First-principles data

crystal  system  theory  remark  result
PSG with a 1:8 P:Si atomic ratio (modeled as Si32P4O74)  reaction P-O + H2S → P-SH + H-O of one molecule with one P-O bond, at one 1.58 Å bond of the attacked PO4 unit, selected for low transition-state energy, the leaving O bridging 1 P and 1 Si at an angle of 143°  r2SCAN+rVV10  the glass is a bond-switching model  zero-point vibrational energy correction for the pre-reactive complex with respect to the separated molecule and glass 0.06 eV; ZPE correction to the reaction energy (from the gas-phase molecule and pristine glass) 0.14 eV
a-SiC:H with 42 at.% H (modeled as Si40C44H60)  reaction Si-Si + H2S → Si-SH + H-Si of one molecule with one Si-Si bond, for a typical Si–Si bond of 2.47 Å, with 3 C and 1 Si neighbors on the attacked atom and 3 C and 1 Si on the leaving atom, whose other bonds make angles of 101°, 110° and 119° with this bond  r2SCAN+rVV10  the glass is a bond-switching model  zero-point vibrational energy correction for the pre-reactive complex with respect to the separated molecule and glass 0.11 eV; zero-point correction to E_TS, with the free gas and the empty glass as reference 0.02 eV; ZPE correction to the reaction energy (from the gas-phase molecule and pristine glass) 0.12 eV
a-LaAlO3  reaction La-O + CH3OH → La-OCH3 + H-O of one molecule with one La-O bond, for a single typical 2.64 Å bond, target La 7-fold coordinated by O, leaving O attached to 2 Al and 1 La at 92° and 113° to the bond  r2SCAN+rVV10  a learned potential made the glass; other bonds change too  zero-point vibrational energy correction for the pre-reactive complex with respect to the separated molecule and glass 0.15 eV
low-k organosilicate glass (SiCOH) with a 1:3 CH3:Si ratio (Si30C10O55H30 supercell)  reaction Si-CH3 + H2S → Si-SH + CH4 of one molecule with one Si-CH3 bond, for one representative 1.84 Å Si–C bond, attacked Si coordinated by 3 O and 1 C, leaving C by 3 H and 1 Si, at 107°, 113° and 114° to the breaking bond  r2SCAN+rVV10  the glass is a bond-switching model  zero-point vibrational energy correction for the pre-reactive complex with respect to the separated molecule and glass 0.04 eV; zero-point correction to E_TS, with the free gas and the empty glass as reference 0.02 eV; ZPE correction to the reaction energy (relative to the free gas and the empty glass, by-product removed to the gas phase) 0.07 eV
Si52N56H16 supercell representing Si-rich amorphous SiN:H with 13 at% H  reaction Si-H + NH3 → Si-NH2 + H2 of one molecule with one Si-H bond, at one 1.48 Å bond picked as typical, with the attacked Si bonded to H at 1.48, N at 1.75, N at 1.76 and Si at 2.25 Å, and the leaving H to 1 Si  r2SCAN+rVV10  the glass is a bond-switching model  zero-point vibrational energy correction for the pre-reactive complex with respect to the separated molecule and glass 0.10 eV; zero-point correction to E_TS, with the free gas and the empty glass as reference -0.03 eV; ZPE correction to the reaction energy (relative to the free gas and the empty glass, by-product removed to the gas phase) -0.17 eV
a-HfAl2O5  reaction Hf-O + NH3 → Hf-NH2 + H-O of one molecule with one Hf-O bond, for a single typical 2 Å bond, target Hf 7-fold coordinated by O, leaving O attached to 1 Al and 2 Hf at 103° and 121° to the bond  r2SCAN+rVV10  a learned potential made the glass  zero-point vibrational energy correction for the pre-reactive complex with respect to the separated molecule and glass 0.19 eV